Si2Cl6 adsorbed on Ni/Si-terminated NiSi(111) precovered with 7.8 Ni per nm², 1.16 nm² cell by optB88-vdW//rev-vdW-DF2 (remark: the same calculation in rev-vdW-DF2 missed its lab check on clean surfaces; an adsorbed state may be short-lived; it binds differently on the clean surface) → change in adsorption energy relative to the clean surface (positive = weaker binding) -0.50 eV
inward migration of oxygen at the Al/Ru-terminated (110) surface of RuAl, 5.3 oxygen adatoms per square nanometer (4 per cell), all left on the surface but the most weakly bound, which moves from its best buried site no deeper than 2.15 Å to its best site 2.15 to 4.3 Å deep by r2SCAN+rVV10 on rescaled rev-vdW-DF2 geometries (remark: not checked against measurements; the slab may have a lower magnetic state) → zero-point-exclusive overall barrier height 1.93 eV
zinc blende gallium(III) arsenide (space group #216), defect pair of B substituting for Ga and a H interstitial defect, charge 0, spin 1/2, about C3v symmetry, nucleus: Ga with 4 As at 2.45 to 2.46 Å, 10.49 Å from the atom with the most spin, mean of 3 alike by HSE06 → spin density integrated over the atom's Voronoi cell 0.002 electrons, PAW-sphere p spin population of the atom 0.001 electrons
calcium fluoride (CaF<sub>2</sub>) (space group #225), defect pair of La substituting for Ca and O substituting for F, charge-state-specific ground-state geometry by HSE06 (remark: not checked against measurements) → (1+/0) CTL above the VBM 3.02 eV, dε(+1/0)/dP, referenced to the VBM -11 meV/GPa, d[E<sub>C</sub> − ε(+1/0)]/dP 87 meV/GPa